Computed values

Crystal & Space group & Case & Functional & Result & lab value \\
\hline
BaSrHfSnO6 & P42/mmc & (001) in-plane biaxial strain of -3% & PBEsol & a-axis lattice constant 5.629 Å; cell length c 8.400 Å; mass density 7.712 g/cc; average nearest-neighbor distance 2.176 Å; minimum first-shell distance around Hf 1.994 Å; d_max from Hf to its first coordination shell 2.100 Å & - \\
PdCrO2 & C2/m & - & PBEsol & a-axis lattice constant 4.858 Å; b-axis lattice constant 2.927 Å; cell length c 6.278 Å; mass density 7.306 g/cc; average nearest-neighbor distance 1.966 Å; β (conventional cell) 104.2 ° & - \\
Al4As3Sb & R3m & at 2 GPa & PBE & a-axis lattice constant 4.098 Å; cell length c 40.24 Å; mass density 3.868 g/cc; average nearest-neighbor distance 2.481 Å; minimum first-shell distance around As 2.457 Å; d_max from As to its first coordination shell 2.491 Å & - \\
Mg3Zn3S5Se & P3m1 & - & r2SCAN & a-axis lattice constant 3.937 Å; cell length c 19.36 Å; mass density 3.249 g/cc; average nearest-neighbor distance 2.379 Å & - \\
diniobium pentoxide (Nb2O5) & Cmmm & - & PBEsol & a-axis lattice constant 3.828 Å; b-axis lattice constant 13.03 Å; cell length c 3.854 Å; mass density 4.591 g/cc; average nearest-neighbor distance 1.930 Å; minimum first-shell distance around Nb 1.899 Å & Nb2O5 (phase not stated): density 4.5 g/cm³ \\
Lu8MnZn3 & P63mc & - & PBE & a-axis lattice constant 9.803 Å; cell length c 6.795 Å & - \\
rock-salt CsBr & Fm-3m & at 1 GPa & PBEsol & a-axis lattice constant 7.034 Å; mass density 4.062 g/cc; average nearest-neighbor distance 3.517 Å; minimum first-shell distance around Cs 3.517 Å; d_max from Cs to its first coordination shell 3.517 Å; relative change in volume ΔV/V_0 -6.437 % & CsBr (Pm-3m) at ambient pressure: density 4.44 g/cm³ (Tl-activated scintillator); CsBr (β, rock-salt, Fm-3m) at ambient pressure: a = 7.23 Å \\
LiLaW2Se8 & I-4 & - & PBEsol & a-axis lattice constant 6.384 Å; cell length c 15.51 Å; mass density 6.017 g/cc; average nearest-neighbor distance 2.439 Å & - \\
Al3NAs2 & I-4m2 & - & PBE & a-axis lattice constant 3.760 Å; cell length c 15.42 Å; mass density 3.728 g/cc; average nearest-neighbor distance 2.232 Å & - \\
BST 50/50 (BaSrTi2O6) & Pm & (100) in-plane biaxial strain of +1.6% & PBEsol & a-axis lattice constant 3.899 Å; b-axis lattice constant 3.997 Å; cell length c 8.027 Å; mass density 5.531 g/cc; average nearest-neighbor distance 2.079 Å; out-of-plane strain ε_⊥ for the (100) orientation -1.477 % & - \\
AgIn2S4 & I4/mmm & - & PBE & a-axis lattice constant 4.956 Å; cell length c 13.42 Å; mass density 4.692 g/cc; average nearest-neighbor distance 2.412 Å & - \\
lithium metaniobate (LiNbO3) & C2/m & +0.5% uniaxial deformation along [010] & PBEsol & a-axis lattice constant 5.018 Å; b-axis lattice constant 9.678 Å; cell length c 5.049 Å; mass density 4.085 g/cc; average nearest-neighbor distance 1.965 Å; minimum first-shell distance around Li 2.034 Å & unstrained LiNbO3 (R3c): density 4.63 g/cm³ (single crystal) \\
Mn2Sb2Ga2O9 & Pbam & - & PBE+U & a-axis lattice constant 8.247 Å; b-axis lattice constant 8.653 Å; cell length c 5.882 Å & - \\
Hg2AsI & P3m1 & - & PBEsol & a-axis lattice constant 4.173 Å; cell length c 7.698 Å; mass density 8.626 g/cc; average nearest-neighbor distance 2.796 Å & - \\
MnFe2Ni3 & C2/m & -3% uniaxial deformation along [100] & PBEsol & a-axis lattice constant 12.41 Å; b-axis lattice constant 2.495 Å; cell length c 4.270 Å; mass density 9.010 g/cc; average nearest-neighbor distance 2.414 Å; minimum first-shell distance around Ni 2.414 Å & - \\
InSbSeTe2 & Imm2 & (001) in-plane biaxial strain of -1.2% & PBEsol & a-axis lattice constant 4.210 Å; b-axis lattice constant 5.982 Å; cell length c 22.28 Å; mass density 6.756 g/cc; average nearest-neighbor distance 2.946 Å; minimum first-shell distance around In 2.954 Å & - \\